DFT results

When Li2AgAuI4 (I-42m) is calculated with r2SCAN+rVV10, the heat of formation is -0.69 eV per atom.
When Ag2MgP2S6 (C2/c) is calculated with r²SCAN, the heat of formation is -0.57 eV per atom.
We ran r²SCAN on BaLaRh2In4 (Amm2) and found that its elastic tensor component C44 is 16.0 GPa, its elastic tensor component C55 is 35.8 GPa and its elastic tensor component C66 is 56.3 GPa.
When KIn2AcBr6 (R3) is calculated with r2SCAN+rVV10 shifted to the HSE06 gap, the absorption threshold for vertical transitions at α = 1 μm⁻¹ is 4.17 eV, the calculated absorption threshold measured from the band-gap energy is 0.20 eV, the absorption threshold for vertical transitions at α = 10 μm⁻¹ is 4.21 eV, the absorption coefficient at 589 nm from direct transitions is 0.00 per μm and the limiting efficiency of a 0.5-micrometre-thick solar cell based on the direct absorption spectrum is 0.0 %.
We ran r²SCAN on Mg2GaGe (P2_1/m) and found that its electron occupation of the 4s subshell per gallium atom is 1.4, its normalized first moment of the occupied Ga 4s projected density of states about EF is -6.61 eV, its electron occupation of the 4p subshell per gallium atom is 3.0, its normalized first moment of the occupied Ga 4p projected density of states about EF is -3.17 eV, its electron occupation of the 4s subshell per germanium atom is 1.5 and its normalized first moment of the occupied Ge 4s projected density of states about EF is -8.93 eV.
We ran r2SCAN+rVV10 on C9H11Cd2NO13 (P-1) and found that its conduction-band effective mass along a is 2.5 m₀.
We ran r2SCAN+rVV10 on K4FeSe4 (P4_2/nmc) and found that its net magnetization is 0.44 Bohr magnetons per atom.
We ran r²SCAN on Y3Ru4Si12 (Cmce) and found that its minimum ruthenium–silicon bond distance d_min is 2.32 Å and its minimum yttrium–silicon bond distance d_min is 2.96 Å.
We ran r²SCAN on Ga3O3N (R-3m) and found that its size of the N NMR quadrupolar coupling CQ is 1.33 MHz and its highest-frequency N NQR line is 0.999 MHz.
When Rb2PuI4Cl2 (P-1) is calculated with r2SCAN+rVV10, the mh* at 16° from [10−1] is 1.3 m₀, the mh* at 20° from [1−11] is 3.2 m₀ and the mh* at 14° from [110] is 6.2 m₀.
When Mn3O4F2 (P-1) is calculated with r2SCAN+U, the mean Bader effective charge QB of Mn is 1.97 e, the mean Bader effective charge QB of O is -1.10 e and the mean Bader effective charge QB of F is -0.76 e.
We ran r²SCAN on MgIn5S8 (F-43m) and found that its density of states at the Fermi level is 0.20 per eV per atom.